Computed values

With MACE-MPA-0 (machine-learned potential), we obtain for Co4 Mo1 Nb5 (P4/mmm, No. 123) a bulk modulus B$_0$ of 201 GPa. Calculations on Ag2Cu2TiS4 (I-42m) with GGA-PBEsol yield a bulk modulus B$_0$ of 74 GPa.